Simulation summary

| Formula | Symmetry | Functional | Theoretical Eg [eV] |
|---|---|---|---|
| monoclinic V₂GaO₆ | Cm, no. 8 | HSE06 | 1.9 |
| trigonal PdYTeO₆ | P3̄1c, no. 163 | r²SCAN | 0.8 |
| trigonal In₂Ba₃TeO₉ | P3̄m1, no. 164 | HSE06 | 1.8 |
| V2Fe5 | I4/mmm | r²SCAN | 0.0 |
| monoclinic PaAc₂Cs₂S₆ | C2/m, no. 12 | r2SCAN+rVV10 | 0.8 |
| cubic BiAu₄Sb₃ | Pm3̄m, no. 221 | HSE06 | 0.0 |
| L12 AlCu₃ | - | r²SCAN | 0.0 |
| tetragonal GaCo₅Sc₂Si₂ | P4/mbm, no. 127 | r²SCAN | 0.0 |
| triclinic Ra₂FeHP₄O₁₄ | P1, no. 1 | HSE06 | 4.1 |
| orthorhombic AlInZnF₆ | Imma, no. 74 | HSE06 | 5.0 |
| monoclinic Sn₂Au₃Sb₂ | C2/m, no. 12 | r2SCAN+rVV10 | 0.0 |
| monoclinic NaGe | P2₁/c, no. 14 | HSE06 | 1.2 |